First-principles data

Ag3Ni2 (P-3m1) by PBEsol → net magnetic moment μ 0.06 Bohr magnetons per atom
ordered Sn0.25Si0.75C (P3m1), +1% biaxial strain in the (0001) plane by GFN1-xTB (tight binding) → strain-induced change in total energy 3.530 meV/atom, average of the two in-plane principal stresses (tension taken as positive) 4.725 GPa